CuAu(101) coating on TiN(110) by r2SCAN+rVV10 → ideal work of separation 2.32 J m⁻², W$_{ad}$ (capped at 2γ_metal) 2.32 J m⁻², equilibrium wetting angle θ$_{eq}$ 49 °, interfacial separation 2.23 Å
hexagonal Na$_3$P(0001)/tetragonal SrO$_2$(001) junction by r2SCAN+rVV10 → ideal work of separation 0.35 J m⁻², minimum interfacial distance 2.26 Å, interface dipole Δ -0.06 eV
orthorhombic GeS(001)/cubic Si(100) junction by r2SCAN+rVV10 → ideal work of separation 0.98 J m⁻², minimum interfacial distance 2.14 Å, interface dipole Δ -0.08 eV
Na(110) coating on GaN(10−10) by r2SCAN+rVV10 (remark: this method failed its lab check) → ideal work of separation 1.07 J m⁻², W$_{ad}$ (capped at 2γ_metal) 0.53 J m⁻², equilibrium wetting angle θ$_{eq}$ 0 °
fcc Au(110)/tetragonal PbTiO$_3$(100) junction by r2SCAN+rVV10 (remark: this method failed a lab check: work of separation) → ideal work of separation 0.98 J m⁻²
bcc Mo(100)/rhombohedral Ni$_3$S$_2$(10-11) junction by r2SCAN+rVV10 → ideal work of separation 3.26 J m⁻², minimum interfacial distance 2.32 Å, contact potential difference -0.83 eV
orthorhombic BaSi$_2$O$_5$(100)/rhombohedral RbLuO$_2$(10-14) junction by r2SCAN+rVV10 → ideal work of separation 0.72 J m⁻², minimum interfacial distance 2.49 Å, interface dipole Δ -0.57 eV
Im-3m Fe(110) on Pm-3n W(110) by r2SCAN+rVV10 → ideal work of separation 4.94 J m⁻², minimum interfacial distance 2.38 Å, contact potential difference 0.14 eV
rhombohedral IrF$_3$(10-14)/cubic AlAs(110) junction by r2SCAN+rVV10 → ideal work of separation 2.61 J m⁻², minimum interfacial distance 1.77 Å, interface dipole Δ 2.50 eV
Al(111) coating on MoO$_2$(100) by r2SCAN+rVV10 (remark: this method failed its lab check) → ideal work of separation 1.76 J m⁻², W$_{ad}$ (capped at 2γ_metal) 1.76 J m⁻²
trigonal BaZnO$_2$(10-10)/cubic BAs(111)B junction by r2SCAN+rVV10 → ideal work of separation 2.13 J m⁻², minimum interfacial distance 1.23 Å, interface dipole Δ -3.13 eV
hexagonal Sm(0001)/cubic TaC(100) junction by r2SCAN+rVV10 → ideal work of separation 2.85 J m⁻², minimum interfacial distance 2.51 Å, contact potential difference -0.25 eV